Computed values

With GW (G0W0 from PBE), we obtain for Cd1 S1 Se2 Zn2 in P3m1 (at 0.5 gigapascals) a calculated direct band gap of 1.977 eV.
Calculations on As1 Ga3 N4 in P3m1 with GFN1-xTB (tight binding) yield a lowest Γ-point phonon frequency excluding acoustic modes (imaginary reported as negative) of -84.36 1/cm.